Simulation summary

Crystal; Symmetry; Theory; Result
Ag2AlBa2; Immm; DFT-r2SCAN; "ρ 5.616 g/cc; mean distance to the closest neighbouring atom 3.065 Å; cell length a 4.726 Å; length of lattice vector b 6.289 Å; lattice parameter c 10.29 Å; Ba-site bond length averaged over the 15 nearest neighbours 3.785 Å"
AsEu2P3Rh4; Amm2; DFT-PBEsol; "ρ 9.153 g/cc; mean distance to the closest neighbouring atom 2.477 Å; cell length a 5.641 Å; length of lattice vector b 5.637 Å; lattice parameter c 10.08 Å; Rh-site bond length averaged over the 4 nearest neighbours 2.406 Å"